Calculated properties

crystal; symmetry; method; remark; HSE06 hole effective mass along the heaviest direction [m₀]
HfSe₂S; P2₁/m; DFT-HSE06; or more; 50
BaCuSeF; P4/nmm; DFT-HSE06; or more; 50